Simulation summary

DFT-HSE06 gives NbRuIr2 in P4/mmm a softest optical mode frequency at q = 0 (negative if unstable) of 119.9 1/cm.